Simulation summary

SnCu₄Be₂GeS₈ (No. 5) by HSE06 (remark: doubtful: it includes the strain energy of another functional's geometry) => excess enthalpy over a mechanical mixture of I4̄ BeCu₂GeS₄ and I4̄ BeCu₂SnS₄ 4.993 meV per atom